Calculated properties

Compound  Space group  Method  Result
Ni2RuW  P4/mmm, no. 123  r²SCAN  EFG tensor eigenvalue Vzz for W 1.19 ×10²¹ V/m²; electric field gradient asymmetry η at the tungsten nucleus 0.00; EFG tensor eigenvalue Vzz for Ni -2.41 ×10²¹ V/m²; electric field gradient asymmetry η at the nickel nucleus 0.97; Ni quadrupolar coupling constant CQ (absolute value) 9.45 MHz; highest nuclear quadrupole resonance frequency of nickel 5.42 MHz
Ca3CuIn3Sn2  P-62m, no. 189  r²SCAN  EFG tensor eigenvalue Vzz for Sn -22.6 ×10²¹ V/m²; electric field gradient asymmetry η at the tin nucleus 0.00
I3NiRb  P6_3/mmc, no. 194  r2SCAN+U+rVV10  EFG tensor eigenvalue Vzz for Rb 1.70 ×10²¹ V/m²; electric field gradient asymmetry η at the rubidium nucleus 0.03; Rb quadrupolar coupling constant CQ (absolute value) 5.48 MHz; highest nuclear quadrupole resonance frequency of rubidium 2.74 MHz; EFG tensor eigenvalue Vzz for Ni 0.50 ×10²¹ V/m²; electric field gradient asymmetry η at the nickel nucleus 0.27
CdF8Tl6  R-3, no. 148  r²SCAN  EFG tensor eigenvalue Vzz for Tl -12.0 ×10²¹ V/m²; electric field gradient asymmetry η at the thallium nucleus 0.47; EFG tensor eigenvalue Vzz for Cd 1.29 ×10²¹ V/m²; electric field gradient asymmetry η at the cadmium nucleus 0.00